DFT results

Crystal; Space group; System; Functional; Result
rhombohedral MgSc2MnO6; R-3; substitutional Ca on the Mg site, 1-in-4 replacement; HSE06 hybrid DFT; "calculated largest energy gap near the Fermi level 3.869 eV; calculated gap between the highest occupied and lowest unoccupied levels 3.869 eV; net spin magnetization integrated over the cell 12 μB; largest single-site spin moment (m_max) 2.769 μB"
SrAg6As2; P4/mmm; In substituting for Ag (site 1 of 3), 1 in 24; optB86b-vdW; electronic DOS in a window of about ±0.4 eV centered on the Fermi energy 0.336 states/eV per atom
monoclinic Cs2Tl3Cl5; C2/m; (100) surface, thickness t = 6.7 Å; HSE06 hybrid DFT; calculated Eg^dir 4.218 eV
orthorhombic NaO; Cmce; (110) surface, thickness t = 10.7 Å; WC; ionization energy 3.11 eV
Ca6SnSiNF; F-43m; -; DFT-LDA; "optical absorption threshold at 10 per micron 0.886 eV; R(589 nm) 42.13 %; n at 589 nm 3.465; optical extinction coefficient at a wavelength of 589 nm 2.004; n at 193 nm 0.819; optical extinction coefficient at a wavelength of 193 nm 1.279"
orthorhombic Cs2PdAuO4; Amm2; -; DFT (PBEsol); elastic Debye temperature θD 163.0 K
tetragonal W5As4; I4/m; -; r2SCAN meta-GGA; ΔHf -0.05 eV/atom
rhombohedral PdNi6; R-3m; -; DFT (PBEsol); "a 2.520 Å; lattice parameter c 42.47 Å"